Computed values

According to r2SCAN, Co$_{2}$CuO$_{4}$Sr (P4/mmm, No. 123) (remark: doubtful) has a cell volume per atom of 13.4 A^3/atom.
At the PBEsol level, AlGa$_{3}$P$_{2}$Sb$_{2}$ (C2, No. 5) shows a cell volume per atom of 24.0 A^3/atom.
According to PBEsol, O$_{6}$Pd$_{2}$PtTc (Cmmm, No. 65) has a cell volume per atom of 11.1 A^3/atom.
According to PET-OMAD-S (machine-learned potential), InGa6As5Sb2 (Imm2) (+1% biaxial strain in the (001) plane) has a cell volume per atom of 25.3 A^3/atom.